Simulation summary

Task: estimate the r²SCAN+rVV10 result for the etch step (*Ge)SiH2(OH) + HF(g) → *GeH + SiH2F(OH)(g) (HF breaking the last Si-Ge back bond) on H-terminated Ge(111) (one H per surface Ge atom) (1.25 nm² cell).
Answer: Si-F distance at the transition state (a bond that the reaction forms) 1.91 Å, Ge-H distance at the transition state (a bond that the reaction forms) 1.85 Å, F-H distance at the transition state (a bond that the reaction breaks) 1.17 Å, Si-Ge distance at the transition state (a bond that the reaction breaks) 2.66 Å and lower bound on the transition state's imaginary frequency 877 cm-1

Task: estimate the r²SCAN+rVV10 result for the etch step (*Si)3Si• + PF5(g) → (*Si)3SiF + PF4(g) (the dangling bond taking F from PF5) on Si(111) with one F on each top Si atom (1.15 nm² cell).
Answer: Si-F distance at the transition state (a bond that the reaction forms) 2.04 Å, F-P distance at the transition state (a bond that the reaction breaks) 1.79 Å and lower bound on the transition state's imaginary frequency 228 cm-1

Task: estimate the r²SCAN+rVV10 result for the etch step (*N)2(*NH)SiF + COF2(g) → (*N)2SiF2 + *NH(COF) (COF2 breaking the Si-N back bond (to *NH)) on β-Si3N4(0001) with 6.0 F and 6.0 NH per nm² (1.50 nm² cell).
Answer: Si-F distance at the transition state (a bond that the reaction forms) 1.98 Å, N-C distance at the transition state (a bond that the reaction forms) 1.71 Å, F-C distance at the transition state (a bond that the reaction breaks) 1.64 Å, Si-N distance at the transition state (a bond that the reaction breaks) 1.86 Å and lower bound on the transition state's imaginary frequency 299 cm-1